DFT results

| Compound | Symmetry | Case | Theory | Result |
|---|---|---|---|---|
| bismuth nickel fluoride (BiNiF₆) | R3̄ | arsenic-for-bismuth substitution, 1 in 4 | r2SCAN | length of lattice vector a 5.236 Å; c 14.35 Å; mean dopant-site bond length (CN = 6) 1.749 Å; change in cell volume per atom -1.985 % |
| intermetallic CaRu₂Ga₃ | Cmcm | cobalt-for-ruthenium substitution, 1 in 8 | r2SCAN | length of lattice vector a 9.652 Å; lattice constant b 7.763 Å; c 5.703 Å; mean dopant-site bond length (CN = 8) 2.528 Å; change in cell volume per atom -1.243 % |
| B₂Fe₂N₃Y₃ | I4/mmm | - | r2SCAN | length of lattice vector a 3.440 Å; c 20.56 Å |
| cadmium zinc selenide (Cd₅Zn₂Se₇) | R3m | tellurium-for-selenium substitution (site 3 of 7), 1 in 21 | HSE06 | length of lattice vector a 7.386 Å; lattice constant b 4.265 Å; c 24.62 Å; mean dopant-site bond length (CN = 4) 2.720 Å; change in cell volume per atom 0.994 % |
| AcLaS4 | - | (010) film, about 8 Å thick (on the ordered crystal's own axes) | PBEsol | length of lattice vector a 7.607 Å; lattice constant b 8.040 Å; average nearest-neighbor distance 2.589 Å; vertical distance between the top and bottom atoms 5.244 Å |
| La6Al2NO | Fm-3m | Zn substituting for Al, 1 in 8 | r2SCAN | length of lattice vector a 10.13 Å; mean dopant-site bond length (CN = 12) 3.593 Å; change in cell volume per atom -0.136 % |
| intermetallic Mo₃Cu₄Al₄ | Cm | - | r2SCAN | length of lattice vector a 9.075 Å; lattice constant b 3.628 Å; c 9.692 Å |
| intermetallic Nb₂Fe₃Co | P6₃/mmc | zinc-for-iron substitution, 1 in 18 | r2SCAN | length of lattice vector a 4.888 Å; c 7.890 Å; mean dopant-site bond length (CN = 6) 2.479 Å; change in cell volume per atom 0.191 % |